First-principles data

| compound | symmetry | theory | remark | formation energy per atom [eV atom⁻¹] |
|---|---|---|---|---|
| Mg2 Sn2 Sr1 | #139 | HSE06 | doubtful: it includes the strain energy of another functional's geometry | -0.48 |